{"formula": "CaBe₂As₂", "sg": "P3̄m1", "case": "+1% [0001] uniaxial strain", "xc": "DFT (r2SCAN)", "mean strain normal to the load axis [%]": -0.170}